Simulation summary

Interstitial Ta diffusion in ordered Hf₀.₅Zr₀.₅O₂ in Pc (an ordered alloy, path: the lowest for long-range travel along one line, charge +2) was studied in PBEsol (remark: not checked against measurements), where its migration energy equals 2.61 eV.

the gas-phase dissociative ionization e⁻ + GeH3(vinyl) → GeH2(vinyl) + H⁺ + 2 e⁻ was studied in B2GP-PLYP-D3(BJ)//ωB97X-D3(BJ) (remark: not checked against measurements), where its thermodynamic threshold (T = 0 K) equals 17.04 eV.

Within optB88-vdW//rev-vdW-DF2, cyclo[C(CC)CHCHC(CH₂)CHCH]* on Ru(0001) (remark: the same calculation in rev-vdW-DF2 missed its lab check) is found to have a formation energy referenced to gas-phase CH₄ and H₂ of 8.21 eV.

the reaction Rh(acac)(CO)2* + O* → Rh(acac)(CO)* + CO2* on Rh(111) precovered with 7.6 O per nm² (1.57 nm² cell, acac: acetylacetonate) was studied in harmonic transition-state theory on r2SCAN+rVV10//rev-vdW-DF2 (remark: the same calculation in rev-vdW-DF2 missed its lab check on clean surfaces' barriers; the layer rearranges into a higher form than its reference, and a lower one may exist; the search may have missed a lower arrangement of the layer; the barrier may be too low, as DFT didn't follow the whole path; DFT didn't follow the whole path; the slab's lower magnetic state isn't used; may be too fast, as any rise to the separated fragments isn't counted), where its log10 of the site-normalized forward rate constant in s⁻¹ at unit coverages, 200 °C equals 5.0, its log10 of the site-normalized forward rate constant in s⁻¹ at unit coverages, 300 °C equals 6.4 and its log10 of the site-normalized forward rate constant in s⁻¹ at unit coverages, 400 °C equals 7.5.

The reaction Ru(C6H6)(chd) → Ru(C6H6)* + chd (with further changes of bonds; Ru(C6H6)(chd) = (benzene)(1,3-cyclohexadiene)ruthenium) on amorphous Al2O3 with 7.2 OH per nm² (1.11 nm² cell) was studied in HSE06-D3(BJ)//r2SCAN+rVV10 (remark: not checked against measurements; one patch of a glass that a learned potential made; other bonds change too; the slab has a lower form), where its reaction energy to the adsorbed products, relative to the separated reactants equals -0.44 eV, its reaction energy to the fully separated products, referenced to the separated reactants equals 0.16 eV and its energy required to desorb the gaseous product equals 0.60 eV.

Within PBEsol, O2 Si1 in P3₁21 (α-quartz structure, uniaxial tension along [0001], all other stress components relaxed) (remark: the same calculation in r2SCAN missed its lab check; in r2SCAN an instability sets in before the peak) is found to have a theoretical tensile strength, taken at the first true-stress peak of 72.9 GPa.

Within r2SCAN-D4//ωB97X-D3(BJ), the reactant complex of the gas-phase abstraction Ru(CH2CHCHCH2)(PhEt) + H → Ru(cyclo[C(CH2CH2)CHCHCHCHCH])(CH2CHCHCH2) + H2 (doublet; PhEt: ethylbenzene) (remark: not checked against measurements) is found to have a H_rel (298 K, separated reactants as zero) of -95.3 kJ mol⁻¹.

A Zn atom (bonded to 4 O; 3.26 Å from the defect) at interstitial H (charge -1; as a hydroxyl; nearest metals Zn at 2.4 Å, Zn at 2.5 Å, In at 2.7 Å, Zn at 2.8 Å and Zn at 3.3 Å) in amorphous In-Ga-Zn oxide (In:Ga:Zn = 1:1:2) was studied in LAK on r2SCAN geometries (remark: such values missed their lab check; a learned potential made the glass; metals trap two of the electrons, and in HSE06 such forms are almost never as stable as charge +1; includes a lasting rearrangement of the glass), where its zinc-67 quadrupolar coupling C_Q equals 20.6 MHz.

Within HSE06 on r2SCAN geometries, an O atom (bonded to 3 In and 1 Zn at 1.96 to 2.62 Å) in a-In-Zn-O (cation ratio In:Zn = 1:3) (defect-free, melt-quenched sample 2) (remark: such values missed their lab check; a learned potential made the glass) is found to have a ¹⁷O quadrupolar coupling constant C_Q of 1.68 MHz.

Ga2 Mg1 in Pbam (at the r2SCAN equilibrium geometry, lattice constants ordered c < a < b) was studied in PBEsol + Boltzmann transport with a constant mean free path (remark: not checked against measurements), where its orbital contribution to the transverse MR ratio (3-axis avg., B·λ = 100 T·nm) equals 4.9 %, its orbital contribution to the transverse MR ratio (3-axis avg., B·λ = 1000 T·nm) equals 83 %, its orbital Δρ/ρ (B ∥ I, three-axis average, Bℓ = 100 T nm) equals 2.2 % and its orbital Δρ/ρ (B ∥ I, three-axis average, Bℓ = 1000 T nm) equals 24 %.

Within PBE0-D3(BJ)//ωB97X-D3(BJ), the gas-phase DI channel e⁻ + GeBrI → 2e⁻ + GeI⁺ + Br (remark: not checked against measurements) is found to have a thermodynamic threshold (T = 0 K) of 10.64 eV.

C2 on Si-terminated tetragonal MoSi₂(112) was studied in optB88-vdW//rev-vdW-DF2 (remark: the same calculation in rev-vdW-DF2 missed its lab check), where its formation energy referenced to gas-phase CH₄ and H₂ equals 4.00 eV.